Q: What does r²SCAN give for TiCrIrGa (F-43m, no. 216)?
A: The minimum Cr–Ga interatomic distance is 2.64 Å, the minimum Ti–Cr interatomic distance is 2.64 Å and the minimum Ti–Ir interatomic distance is 2.64 Å.

Task: estimate the r²SCAN result for Mn₅Se₈ (P-3m1, no. 164).
Answer: worst-axis resistivity scaling figure of merit ρ_0 × λ 40.5 ×10⁻¹⁶ Ω m² and transport spin polarization 100 %

Q: What does r²SCAN give for VWMo (I4mm, no. 107)?
A: The shear modulus of elasticity is 115 GPa, the Young's modulus is 301 GPa, the Poisson's ratio ν is 0.31, the density ρ is 12.3 g/cm^3, the B is 265 GPa and the elastic anisotropy (universal index) is 0.30.

Task: estimate the r2SCAN+rVV10 result for C20H22N4O6 (P-1).
Answer: hull distance 300 meV atom⁻¹, atomisation energy per atom 4.82 eV per atom and density ρ 1.48 g/cm^3

Q: What does r²SCAN give for LaRhSbO6 (P312)?
A: The rate of change of the band gap with pressure is -4.9 meV/GPa, the calculated slope of E_g versus the natural logarithm of volume is 0.69 eV, the calculated rate of change of the minimum vertical gap with the natural logarithm of volume is 0.79 eV, the d(log moment)/d(log volume) is 0.14 and the B is 140 GPa.

Task: estimate the r2SCAN+rVV10 shifted to the HSE06 gap result for cubic antiperovskite Sr₃SbN.
Answer: RI (long-wavelength limit) 2.77, ion-clamped dielectric constant 7.68, refractive index at a wavelength of 589 nm 3.50, threshold energy for direct absorption of 1 per micrometer 1.02 eV, calculated excess of the optical onset over the energy gap 0.07 eV and threshold energy for direct absorption of 10 per micrometer 2.16 eV

Q: What does r2SCAN+rVV10 give for CuOsBr₆ (C2/m, no. 12)?
A: The formation energy from the elements is -0.28 eV per atom.

Task: estimate the r2SCAN with spin–orbit coupling result for Na₂GeO₃ (Cmc2₁, no. 36).
Answer: r2SCAN+SOC band gap 3.78 eV

Task: estimate the r²SCAN result for ScCoNiP2 (I-4m2).
Answer: average Bader charge of Sc 1.61 e, average Bader charge of Co 0.03 e, average Bader charge of Ni -0.05 e and average Bader charge of P -0.80 e

Q: What does r²SCAN give for Sr3Cu4Si4 (Immm)?
A: The colour parameter L* is 74, the color coordinate a* is -3, the b* (CIELAB color) is 11 and the C* (CIELAB color) is 11.

Q: What does r²SCAN give for Sr₂LaPd₄Ge₄ (Immm, no. 71)?
A: The shear modulus of elasticity is 33.5 GPa, the Young's modulus is 88.9 GPa, the Poisson's ratio ν is 0.33, the density ρ is 7.17 g/cm^3, the B is 84.1 GPa and the elastic anisotropy (universal index) is 0.13.

Q: What does r2SCAN+U give for Ca2FePdO6 (C2/m)?
A: The average Bader volume per Ca atom is 11.4 Å³, the average Bader volume per Fe atom is 6.9 Å³, the average Bader volume per Pd atom is 10.6 Å³ and the average Bader volume per O atom is 12.0 Å³.

Q: What does r²SCAN give for TlPt3O4 (Fm-3m)?
A: The formation energy from the elements is -0.68 eV per atom.

Q: What does r²SCAN give for Sc₄Sn₂N (I4/mmm, no. 139)?
A: The calculated energy gap including spin-orbit interaction is 0.00 eV.

Q: What does r²SCAN give for Ba₆AgAu₃ (P2₁/m, no. 11)?
A: The formation energy from the elements is -0.53 eV per atom.

Q: What does r2SCAN shifted to the HSE06 gap give for Na₃As (P6₃cm, no. 185)?
A: The calculated excess of the optical onset over the energy gap is 0.07 eV, the threshold energy for direct absorption of 10 per micrometer is 2.25 eV, the α_direct at λ = 589 nm is 9.0 per μm and the maximum theoretical PV efficiency for a 0.5-micrometer-thick absorber (direct absorption only) is 22.4 %.

Task: estimate the r²SCAN result for Sc₂Au₄Al₃ (Cmce, no. 64).
Answer: worst-axis resistivity scaling figure of merit ρ_0 × λ 41.0 ×10⁻¹⁶ Ω m²

Q: What does r2SCAN+rVV10 give for Na₂UNp₂Se₆ (C2/m, no. 12)?
A: The volume per atom is 28.4 Å3/atom.

Task: estimate the r²SCAN result for AgAuCd₂ (Fm-3m, no. 225).
Answer: small-sphere absorption in water over the 400–700 nm range 16 μm²/μm³ and small-sphere absorption in water over the 700–1350 nm range 1.4 μm²/μm³

Q: What does r2SCAN+rVV10 give for CsMg₄AsP₂ (P4/mmm, no. 123)?
A: The minimum Mg–P interatomic distance is 2.52 Å, the minimum Mg–As interatomic distance is 2.77 Å and the minimum Cs–P interatomic distance is 3.90 Å.

Task: estimate the r²SCAN result for Hf₄VRu₅ (P4/mmm, no. 123).
Answer: magnetization M 0.00 μB per atom

Q: What does r²SCAN give for Nb₆WMo (Amm2, no. 38)?
A: The volume per atom is 17.4 Å3/atom.

Q: What does r²SCAN give for Ba₂SrY₂Cu₂PtO₁₀ (C2/m, no. 12)?
A: The formation energy from the elements is -2.43 eV per atom.

Task: estimate the r²SCAN result for Tm3Ni6Al2 (Im-3m).
Answer: real permittivity ε′ at 633 nm -9.3 and imaginary part of the dielectric constant at a wavelength of 633 nm 36

Task: estimate the r²SCAN result for Pt₂AlCrO₈ (Immm, no. 71).
Answer: electron occupation of the 2p subshell per oxygen atom 4.9 and occupied O 2p band center relative to the Fermi level -4.18 eV

Task: estimate the r²SCAN result for Y₃BC₃ (Cmcm, no. 63).
Answer: average Bader volume per Y atom 14.3 Å³, average Bader volume per B atom 4.9 Å³ and average Bader volume per C atom 19.4 Å³

Q: What does r2SCAN+rVV10 give for RbCrP₂Se₇ (C2, no. 5)?
A: The antiferromagnetic transition temperature is 12 K, the mean-field transition temperature T_MF is 20 K, the Weiss temperature is -25 K, the energy span of the magnon dispersion is 5.1 meV and the maximum magnon velocity is 3.0 km/s.

Task: estimate the r²SCAN result for Ba₂Sr₇ (P-31m, no. 162).
Answer: magnetization M 0.00 μB per atom

Q: What does r²SCAN give for Sc₂AlN (P6₃/mmc, no. 194)?
A: The g(E_F) is 0.54 per eV per atom.

Task: estimate the r²SCAN result for CdVO3Cl (Pnma).
Answer: energy separation ΔE to the next valence band 0.00 eV

Q: What does r²SCAN give for Mg3Pd5 (Pbam)?
A: The reflectivity (450 nm) is 57 %, the reflectivity (550 nm) is 60 %, the reflectivity (633 nm) is 62 % and the reflectivity (650 nm) is 63 %.

Q: What does r²SCAN give for ZrTi₃Ni₁₂ (P4/mmm, no. 123)?
A: The g(E_F) is 0.19 per eV per atom.